When Be diffusion by exchange with a vacancy in tantalum mononitride (TaN) [P-62m, #189] (substitutional on the Ta site, paired with V_Ta) is calculated with DFT-r2SCAN, the Bader charge on Be at the saddle point is 1.65 e, the magnetic moment of Be at the transition state is 0.02 Bohr magnetons, the relaxation volume at the saddle point is -4.6 Å3 and the shortest Be–N separation in the transition-state geometry is 1.74 Å.
We ran DFT-r2SCAN on interstitial Be (Be_i) in trimolybdenum silicide (Mo3Si) [Pm-3n, #223] and found that its q_Bader(Be) is 1.25 e, its Be site moment, m(Be) is 0 Bohr magnetons, its Ω_rel is 11.4 Å3, its shortest beryllium-molybdenum distance is 2.01 Å and its shortest beryllium-silicon distance is 2.23 Å.